compound & space group & system & method & near-Fermi-level density of states (DOS, window half-width ≈ 0.2 eV) [states/eV per atom] & E(ε) − E(0) [meV/atom] & mean in-plane normal stress in the tension-positive convention [GPa] \\
\hline
S₄Se₂Ta₂W & P6̄m2, #187 & -3% biaxial strain in the (0001) plane & rev-vdW-DF2 & 0.550 & 29.26 & -8.064 \\